DFT results

Crystal  Symmetry  Case  Theory  Cell parameter a [Å]  Cell parameter along the c axis [Å]  Mass density [g/cc]  Average nearest-neighbor distance [Å]  min. N–1NN distance [Å]  Distance from N to its farthest first-shell neighbor [Å]
GaAl4N2P3  I-4m2, No. 119  +0.5% uniaxial strain along [001]  hybrid DFT (HSE06)  3.572  24.67  3.151  2.121  2.002  2.007